Computed values

Task: estimate the DFT (LDA) result for polar orthorhombic (Pca21) ZrO2 with Mg on 3.12% of the cation sites and compensating vacancies on 1.56% of the O sites (on a (001) polar-phase template at +3% epitaxial strain, in its own energetically favored orientation, one Zr31MgO63 quasirandom configuration) (remark: not checked against measurements).
Answer: smallest pseudocubic lattice constant 4.913 Å, pseudocubic lattice parameter b_pc, with a_pc ≤ b_pc ≤ c_pc 5.165 Å and largest pseudocubic lattice parameter 5.359 Å

Task: estimate the DFT-PBEsol result for the antipolar Pbca phase of ZrO2 with 25% Ce substitution on the cation sublattice (zero stress, one Zr24Ce8O64 special quasirandom structure (SQS)).
Answer: smallest pseudocubic lattice constant 5.148 Å, pseudocubic lattice parameter b_pc, with a_pc ≤ b_pc ≤ c_pc 5.176 Å and largest pseudocubic lattice parameter 5.305 Å

Task: estimate the DFT (r2SCAN) result for tetragonal (P42/nmc) Hf0.5Zr0.5O2 with uncompensated vacancies on 1.56% of the O sites (clamped to the polar phase's (111) plane at 0% biaxial strain, in its own lowest orientation, one quasi-random Hf16Zr16O63 cell) (remark: not checked against measurements).
Answer: smallest pseudocubic lattice constant 5.071 Å, pseudocubic lattice parameter b_pc, with a_pc ≤ b_pc ≤ c_pc 5.071 Å and largest pseudocubic lattice parameter 5.214 Å

Task: estimate the hybrid DFT (HSE06) result for tetragonal P42/nmc Hf0.5Zr0.5O2 with Ge substituting 6.25% of the cations (zero stress, one Hf15Zr15Ge2O64 special quasirandom structure (SQS)) (remark: not checked against measurements; the tetragonal cell is distorted, and is tetragonal only on average).
Answer: smallest pseudocubic lattice constant 5.055 Å, pseudocubic lattice parameter b_pc, with a_pc ≤ b_pc ≤ c_pc 5.066 Å and largest pseudocubic lattice parameter 5.211 Å

Q: What does DFT (r2SCAN) give for tetragonal P42/nmc Hf0.5Zr0.5O2 (on a (101) polar-phase template at +3% epitaxial strain, in its own energetically favored orientation, one Hf16Zr16O64 quasirandom configuration) (remark: not checked against measurements; the tetragonal cell is distorted, and is tetragonal only on average)?
A: The smallest pseudocubic lattice constant is 5.061 Å, the pseudocubic lattice parameter b_pc, with a_pc ≤ b_pc ≤ c_pc is 5.202 Å and the largest pseudocubic lattice parameter is 5.231 Å.

Task: estimate the r2SCAN+rVV10 result for tetragonal ZrO2 (P42/nmc) with Ge on 6.25% of cation sites in a layer-by-layer filling of adjacent cation planes normal to the polar phase's b axis (unstrained Zr30Ge2O64 supercell) (remark: not checked against measurements).
Answer: smallest pseudocubic lattice constant 5.073 Å, pseudocubic lattice parameter b_pc, with a_pc ≤ b_pc ≤ c_pc 5.074 Å and largest pseudocubic lattice parameter 5.173 Å

Task: estimate the DFT (LDA) result for monoclinic (P21/c) ZrO2 with Ce on 6.25% of the cation sites, the dopants successively filling adjacent cation planes perpendicular to the polar phase's b axis (unstrained Zr30Ce2O64 supercell).
Answer: smallest pseudocubic lattice constant 5.113 Å, pseudocubic lattice parameter b_pc, with a_pc ≤ b_pc ≤ c_pc 5.202 Å and largest pseudocubic lattice parameter 5.253 Å

Q: What does hybrid DFT (HSE06) give for tetragonal (P42/nmc) ZrO2 with Ge on 9.38% of the cation sites (stress-free, one quasi-random Zr29Ge3O64 cell) (remark: not checked against measurements)?
A: The smallest pseudocubic lattice constant is 5.052 Å, the pseudocubic lattice parameter b_pc, with a_pc ≤ b_pc ≤ c_pc is 5.058 Å and the largest pseudocubic lattice parameter is 5.230 Å.

Task: estimate the DFT (LDA) result for charge-compensated La-doped tetragonal Hf0.5Zr0.5O2 (P42/nmc) with La on 6.25% of cation sites and vacancies on 1.56% of O sites (on a (111) polar-phase template at +1% epitaxial strain, in its own energetically favored orientation, one Hf15Zr15La2O63 quasirandom configuration) (remark: not checked against measurements; the tetragonal cell is distorted, and is tetragonal only on average).
Answer: smallest pseudocubic lattice constant 5.069 Å, pseudocubic lattice parameter b_pc, with a_pc ≤ b_pc ≤ c_pc 5.087 Å and largest pseudocubic lattice parameter 5.171 Å

Task: estimate the DFT (LDA) result for P42/nmc HfO2 containing 6.25 cation% Y, 6.25 cation% Gd and compensating vacancies on 3.12% of O sites (zero stress, one Hf28Y2Gd2O62 special quasirandom structure (SQS)) (remark: not checked against measurements; the tetragonal cell is distorted, and is tetragonal only on average).
Answer: smallest pseudocubic lattice constant 5.058 Å, pseudocubic lattice parameter b_pc, with a_pc ≤ b_pc ≤ c_pc 5.062 Å and largest pseudocubic lattice parameter 5.078 Å

Q: What does DFT (r2SCAN) give for La,Ta co-doped antipolar orthorhombic Pbca ZrO2 with 6.25% La and 6.25% Ta on the cation sites (zero stress, one Zr28La2Ta2O64 special quasirandom structure (SQS)) (remark: not checked against measurements)?
A: The smallest pseudocubic lattice constant is 5.082 Å, the pseudocubic lattice parameter b_pc, with a_pc ≤ b_pc ≤ c_pc is 5.130 Å and the largest pseudocubic lattice parameter is 5.285 Å.

Task: estimate the DFT-PBEsol result for charge-compensated Mg-doped tetragonal HfO2 (P42/nmc) with Mg on 3.12% of cation sites and vacancies on 1.56% of O sites (zero stress, one Hf31MgO63 special quasirandom structure (SQS)) (remark: not checked against measurements).
Answer: smallest pseudocubic lattice constant 5.051 Å, pseudocubic lattice parameter b_pc, with a_pc ≤ b_pc ≤ c_pc 5.054 Å and largest pseudocubic lattice parameter 5.157 Å

Task: estimate the DFT (LDA) result for Si-doped monoclinic ZrO2 (P21/c) with 6.25% of cation sites substituted (on a (001) polar-phase template at -2% epitaxial strain, in its own energetically favored orientation, one Zr30Si2O64 quasirandom configuration) (remark: not checked against measurements; the monoclinic phase is strongly distorted).
Answer: smallest pseudocubic lattice constant 4.904 Å, pseudocubic lattice parameter b_pc, with a_pc ≤ b_pc ≤ c_pc 5.132 Å and largest pseudocubic lattice parameter 5.360 Å

Task: estimate the hybrid DFT (HSE06) result for P42/nmc HfO2 containing 6.25 cation% Gd, 3.12 cation% Si and compensating vacancies on 1.56% of O sites (zero stress, one Hf29Gd2SiO63 special quasirandom structure (SQS)) (remark: not checked against measurements; the tetragonal cell is distorted, and is tetragonal only on average).
Answer: smallest pseudocubic lattice constant 5.091 Å, pseudocubic lattice parameter b_pc, with a_pc ≤ b_pc ≤ c_pc 5.111 Å and largest pseudocubic lattice parameter 5.162 Å

Task: estimate the DFT-PBEsol result for polar orthorhombic (Pca21) HfO2 with Si on 6.25% of the cation sites (on a (111) polar-phase template at -1% epitaxial strain, in its own energetically favored orientation, one Hf30Si2O64 quasirandom configuration) (remark: not checked against measurements).
Answer: smallest pseudocubic lattice constant 4.967 Å, pseudocubic lattice parameter b_pc, with a_pc ≤ b_pc ≤ c_pc 5.004 Å and largest pseudocubic lattice parameter 5.260 Å

Q: What does hybrid DFT (HSE06) give for P42/nmc HfO2 containing 12.5 cation% Al, 6.25 cation% Ce and compensating vacancies on 3.12% of O sites (zero stress, one Hf26Al4Ce2O62 special quasirandom structure (SQS)) (remark: not checked against measurements; the tetragonal cell is distorted, and is tetragonal only on average)?
A: The smallest pseudocubic lattice constant is 5.073 Å, the pseudocubic lattice parameter b_pc, with a_pc ≤ b_pc ≤ c_pc is 5.080 Å and the largest pseudocubic lattice parameter is 5.213 Å.

Q: What does r2SCAN+rVV10 give for Hf0.5Zr0.5O2:Sc (6.25 cat%) in the monoclinic P21/c phase with compensating V_O on 1.56% of sites (on a (001) polar-phase template at -3% epitaxial strain, in its own energetically favored orientation, one Hf15Zr15Sc2O63 quasirandom configuration) (remark: not checked against measurements)?
A: The smallest pseudocubic lattice constant is 4.889 Å, the pseudocubic lattice parameter b_pc, with a_pc ≤ b_pc ≤ c_pc is 5.084 Å and the largest pseudocubic lattice parameter is 5.400 Å.

Q: What does DFT (LDA) give for tetragonal (P42/nmc) ZrO2 with Ga on 12.5% of the cation sites and Ta on 12.5% of the cation sites (stress-free, one quasi-random Zr24Ga4Ta4O64 cell) (remark: not checked against measurements)?
A: The smallest pseudocubic lattice constant is 4.992 Å, the pseudocubic lattice parameter b_pc, with a_pc ≤ b_pc ≤ c_pc is 4.995 Å and the largest pseudocubic lattice parameter is 5.154 Å.

Q: What does r2SCAN+rVV10 give for tetragonal P42/nmc HfO2 with Ce substituting 6.25% of the cations (on a (111) polar-phase template at 0% epitaxial strain, in its own energetically favored orientation, one Hf30Ce2O64 quasirandom configuration) (remark: not checked against measurements)?
A: The smallest pseudocubic lattice constant is 5.068 Å, the pseudocubic lattice parameter b_pc, with a_pc ≤ b_pc ≤ c_pc is 5.073 Å and the largest pseudocubic lattice parameter is 5.203 Å.

Task: estimate the DFT (LDA) result for charge-compensated Cr-doped tetragonal ZrO2 (P42/nmc) with Cr on 12.5% of cation sites and vacancies on 3.12% of O sites (zero stress, one Zr28Cr4O62 special quasirandom structure (SQS)) (remark: not checked against measurements; the tetragonal cell is distorted, and is tetragonal only on average).
Answer: smallest pseudocubic lattice constant 4.999 Å, pseudocubic lattice parameter b_pc, with a_pc ≤ b_pc ≤ c_pc 5.044 Å and largest pseudocubic lattice parameter 5.073 Å

Q: What does hybrid DFT (HSE06) give for tetragonal (P42/nmc) ZrO2 with Bi on 18.8% of the cation sites and compensating vacancies on 4.69% of the O sites (stress-free, one quasi-random Zr26Bi6O61 cell) (remark: not checked against measurements; the tetragonal cell is distorted, and is tetragonal only on average)?
A: The smallest pseudocubic lattice constant is 5.163 Å, the pseudocubic lattice parameter b_pc, with a_pc ≤ b_pc ≤ c_pc is 5.180 Å and the largest pseudocubic lattice parameter is 5.251 Å.

Task: estimate the DFT (LDA) result for P42/nmc Hf0.5Zr0.5O2 containing 6.25 cation% Y, 3.12 cation% Ge and compensating vacancies on 1.56% of O sites (zero stress, one Zr15Hf14Y2GeO63 special quasirandom structure (SQS)) (remark: not checked against measurements).
Answer: smallest pseudocubic lattice constant 5.037 Å, pseudocubic lattice parameter b_pc, with a_pc ≤ b_pc ≤ c_pc 5.038 Å and largest pseudocubic lattice parameter 5.084 Å

Task: estimate the hybrid DFT (HSE06) result for monoclinic (P21/c) HfO2 with Zr on 25% of the cation sites, with the dopants filling adjacent cation planes in turn, normal to the polar phase's c axis (stress-free, Hf24Zr8O64 cell).
Answer: smallest pseudocubic lattice constant 5.133 Å, pseudocubic lattice parameter b_pc, with a_pc ≤ b_pc ≤ c_pc 5.180 Å and largest pseudocubic lattice parameter 5.307 Å

Task: estimate the DFT (r2SCAN) result for charge-compensated Al-doped tetragonal Hf0.5Zr0.5O2 (P42/nmc) with Al on 6.25% of cation sites and vacancies on 1.56% of O sites (on a (001) polar-phase template at -1% epitaxial strain, in its own energetically favored orientation, one Hf15Zr15Al2O63 quasirandom configuration) (remark: not checked against measurements).
Answer: smallest pseudocubic lattice constant 4.980 Å, pseudocubic lattice parameter b_pc, with a_pc ≤ b_pc ≤ c_pc 5.100 Å and largest pseudocubic lattice parameter 5.208 Å

Q: What does DFT (r2SCAN) give for tetragonal (P42/nmc) Hf0.5Zr0.5O2 with Sc on 6.25% of the cation sites, compensating vacancies on 1.56% of the O sites and uncompensated vacancies on 3.12% of the O sites (stress-free, one quasi-random Hf15Zr15Sc2O61 cell) (remark: not checked against measurements; the tetragonal cell is distorted, and is tetragonal only on average)?
A: The smallest pseudocubic lattice constant is 5.077 Å, the pseudocubic lattice parameter b_pc, with a_pc ≤ b_pc ≤ c_pc is 5.081 Å and the largest pseudocubic lattice parameter is 5.187 Å.

Task: estimate the DFT (LDA) result for tetragonal (P42/nmc) HfO2 with La on 3.12% of the cation sites and Nb on 3.12% of the cation sites (stress-free, one quasi-random Hf30LaNbO64 cell) (remark: not checked against measurements; the tetragonal cell is distorted, and is tetragonal only on average).
Answer: smallest pseudocubic lattice constant 5.027 Å, pseudocubic lattice parameter b_pc, with a_pc ≤ b_pc ≤ c_pc 5.047 Å and largest pseudocubic lattice parameter 5.151 Å

Task: estimate the DFT-PBEsol result for HfO2:Al (18.8 cat%) in the monoclinic P21/c phase with compensating V_O on 4.69% of sites (zero stress, one Hf26Al6O61 special quasirandom structure (SQS)) (remark: not checked against measurements).
Answer: smallest pseudocubic lattice constant 5.065 Å, pseudocubic lattice parameter b_pc, with a_pc ≤ b_pc ≤ c_pc 5.083 Å and largest pseudocubic lattice parameter 5.241 Å

Q: What does r2SCAN+rVV10 give for ZrO2:Y (6.25 cat%) in the monoclinic P21/c phase with compensating V_O on 1.56% of sites (on a (111) polar-phase template at +2% epitaxial strain, in its own energetically favored orientation, one Zr30Y2O63 quasirandom configuration) (remark: not checked against measurements)?
A: The smallest pseudocubic lattice constant is 5.006 Å, the pseudocubic lattice parameter b_pc, with a_pc ≤ b_pc ≤ c_pc is 5.153 Å and the largest pseudocubic lattice parameter is 5.346 Å.

Q: What does r2SCAN+rVV10 give for Ti-doped monoclinic ZrO2 (P21/c) with 6.25% of cation sites substituted (on a (001) polar-phase template at +3% epitaxial strain, in its own energetically favored orientation, one Zr30Ti2O64 quasirandom configuration) (remark: not checked against measurements)?
A: The smallest pseudocubic lattice constant is 5.093 Å, the pseudocubic lattice parameter b_pc, with a_pc ≤ b_pc ≤ c_pc is 5.192 Å and the largest pseudocubic lattice parameter is 5.422 Å.

Q: What does DFT (LDA) give for antipolar orthorhombic ZrO2 (space group Pbca) with substitutional silicon at 6.25% of cation sites and charge-uncompensated vacancies at 3.12% of O sites (zero stress, one Zr30Si2O62 special quasirandom structure (SQS)) (remark: not checked against measurements)?
A: The smallest pseudocubic lattice constant is 4.966 Å, the pseudocubic lattice parameter b_pc, with a_pc ≤ b_pc ≤ c_pc is 5.033 Å and the largest pseudocubic lattice parameter is 5.183 Å.

Task: estimate the DFT (LDA) result for cerium-doped o-HfO2 (Pbcn), dopant content 3.12% of cation sites (zero stress, one Hf31CeO64 special quasirandom structure (SQS)).
Answer: smallest pseudocubic lattice constant 4.905 Å, pseudocubic lattice parameter b_pc, with a_pc ≤ b_pc ≤ c_pc 5.153 Å and largest pseudocubic lattice parameter 5.635 Å

Task: estimate the DFT (LDA) result for ZrO2:Sb (6.25 cat%) in the monoclinic P21/c phase with compensating V_O on 1.56% of sites (zero stress, one Zr30Sb2O63 special quasirandom structure (SQS)) (remark: not checked against measurements).
Answer: smallest pseudocubic lattice constant 5.095 Å, pseudocubic lattice parameter b_pc, with a_pc ≤ b_pc ≤ c_pc 5.202 Å and largest pseudocubic lattice parameter 5.252 Å